compound & space group & system & method & remark & result \\
\hline
regular O atom near the interface of amorphous Al2O3 on ZnO(11-20) & - & 3.5 Å into the amorphous Al2O3 from interface 2, total charge +1, reaction: O-H → H on another O, sought towards the channel's middle & HISS & one path at one site in one model; the bonds that change differ from those named; not checked against measurements & forward reaction barrier 0.40 eV; reverse barrier 1.20 eV; energy of reaction (final minus initial state) -0.79 eV \\
Si(100)-(2×1) surface with one NH$_{2}$ and one H per dimer (all NH$_{2}$ on the same side of the dimer row) & - & etch step (*Si)2(*SiH)Si(NH2) + HF(g) → (*Si)2(*SiH)SiF + NH3(g) (HF replacing NH2), in-plane cell area of 1.18 nm² & r²SCAN+rVV10 & - & ZPE correction to the activation energy from the adsorbed state 0.04 eV; vibrational zero-point correction to the saddle-point energy relative to the infinitely separated reactants 0.13 eV; ΔZPE for reactant adsorption 0.1 eV; ZPE correction to the reaction energy (separated reactants → separated products) 0.04 eV \\
In$_{2}$O$_{3}$:Zr (Ia-3, [Zr] = 9.5×10²⁰ cm⁻³, 3.12% of In sites) & - & charge-neutral periodic doping, site bonded to 6 oxygen atoms, cell fixed to the undoped r2SCAN lattice, dopant site symmetry 2, no spin-orbit interaction & DFT (r2SCAN) & the same calculation in HSE06 missed its lab check; another form is close in energy, and other methods may prefer it & computed ΔE$_{g}$ on doping (host-like band edges) 0.100 eV \\
monoclinic HfO2 & P21/c & interstitial B, charge -1, atom: B with 1 O at 1.41 Å and 3 Hf at 2.31 to 2.42 Å, part of the defect & HSE06 ΔSCF on r²SCAN geometries & such values missed their lab check, which had only other elements & B 1s core-level binding energy shift relative to substitutional B on the Hf site in charge state -1 -4.30 eV \\